Computed values

Within rev-vdW-DF2, the reaction AlH2I* → AlH2* + I* on Al-terminated Al3Ta(110) is found to have a d_TS(Al-I), breaking bond of 3.25 Å, an absolute value of the transition-state imaginary frequency, frozen slab of 42 1/cm, a Q_ads^TS (Bader, net) of -0.95 e and a ZPE correction to the forward barrier of -0.04 eV.

Within rev-vdW-DF2, the reaction AlFI* → AlF* + I* on Al/Ir-terminated IrAl(110) (remark: DFT didn't follow the whole path) is found to have a d_TS(Al-I), breaking bond of 2.88 Å, an absolute value of the transition-state imaginary frequency, frozen slab of 23 1/cm, a Q_ads^TS (Bader, net) of 0.78 e and a ZPE correction to the forward barrier of 0.00 eV.

AlF2I(a) → AlF2(a) + I(a) on the Al-terminated (110) face of Al3Ti was studied in rev-vdW-DF2, where its d_TS(Al-I), breaking bond equals 3.12 Å, its absolute value of the transition-state imaginary frequency, frozen slab equals 32 1/cm, its Q_ads^TS (Bader, net) equals -1.22 e and its ZPE correction to the forward barrier equals -0.01 eV.

Within rev-vdW-DF2, the reaction Al(CH3)I2* → Al(CH3)I* + I* on Mo(110) (remark: the path may not begin at the reactant's pose) is found to have a d_TS(Al-I), breaking bond of 2.66 Å, an absolute value of the transition-state imaginary frequency, frozen slab of 12 1/cm, a Q_ads^TS (Bader, net) of -0.03 e and a ZPE correction to the forward barrier of -0.01 eV.

Within rev-vdW-DF2, the reaction Al(dmap)I* → Al(dmap)* + I* on Al/Ni-terminated NiAl(110) (dmap: 1-dimethylamino-2-propoxide) is found to have a d_TS(Al-I), breaking bond of 3.59 Å, an absolute value of the transition-state imaginary frequency, frozen slab of 2 1/cm, a Q_ads^TS (Bader, net) of 0.12 e and a ZPE correction to the forward barrier of -0.02 eV.

Within rev-vdW-DF2, the reaction Al(acac)I* → Al(acac)* + I* on Al-terminated θ-CuAl2(001) (acac: acetylacetonate) is found to have a d_TS(Al-I), breaking bond of 3.83 Å, an absolute value of the transition-state imaginary frequency, frozen slab of 4 1/cm, a Q_ads^TS (Bader, net) of -2.23 e and a ZPE correction to the forward barrier of -0.03 eV.